kutnohorite CaMnC2O6: calculated and measured properties

### Lattice constant c
| source | value | notes |
|---|---|---|
| DFT (r2SCAN) | 16.23 Å | calculated |
| hybrid DFT (HSE06) | 16.45 Å | calculated |
| DFT (PBEsol) | 16.11 Å | calculated |
| expt. | 16.34 Å | kutnohorite |

### Density
| source | value | notes |
|---|---|---|
| r2SCAN+rVV10 | 3.24 g/cm³ | calculated |
| hybrid DFT (HSE06) | 3.149 g/cm³ | calculated |
| DFT (PBEsol) | 3.226 g/cm³ | calculated |
| r2SCAN+U | 3.17 g/cm³ | calculated |
| DFT (r2SCAN) | 3.19 g/cm³ | calculated |
| expt. | 3.12 g/cm³ | kutnohorite |
| expt. | 3.1 g/cm³ | kutnahorite |

### Lattice constant a
| source | value | notes |
|---|---|---|
| DFT (PBEsol) | 4.878 Å | calculated |
| DFT (r2SCAN) | 4.895 Å | calculated |
| hybrid DFT (HSE06) | 4.887 Å | calculated |
| expt. | 4.85 Å | kutnohorite |
| expt. | 4.873 Å | kutnahorite (dolomite type) |
| expt. | 4.88 Å | kutnahorite |